1. ordered Sn0.25Ge0.75O (P1): hybrid DFT (HSE06) (remark: doubtful: it includes the strain energy of another functional's geometry) energy of mixing from GeO and SnO in the Pca21 structure -8.082 meV/atom
2. ordered Sn0.75Ge0.25O (P1): r²SCAN+rVV10 energy of mixing from GeO and SnO in the Pca21 structure -6.818 meV/atom